formula; system; method; remark; initial-state E_B(defective) − E_B(pristine) for Si 2p, averaged over 2 atoms 3.6 Å from the defect center [eV]; initial-state Si 2p core-level binding energy shift relative to the pristine crystal for an atom 3.8 Å from the defect center [eV]; initial-state Si 2p core-level binding energy shift relative to the pristine crystal for an atom 3.9 Å from the defect center [eV]; initial-state C 1s core-level binding energy shift relative to the pristine crystal for an atom 3.9 Å from the defect center [eV]; initial-state ΔE_B(C 1s), defective minus perfect crystal, for a single atom 4.0 Å from the defect centre (lower signed value of 2 site types there) [eV]; initial-state C 1s core-level binding energy shift relative to the pristine crystal for an atom 4.0 Å from the defect center (higher value of 2 inequivalent site types at that distance) [eV]
4H-carborundum; Al substitutional on Si complexed with a F substitutional on C (Al_{Si}–F_{C}), 4H polytype, +2 charge state, at the C site with 4 Si neighbors at 1.89 Å and the Si site with 4 C neighbors at 1.89–1.90 Å; r2SCAN; such values missed their lab check; 0.44; 0.46; 0.51; 1.02; 1.10; 1.18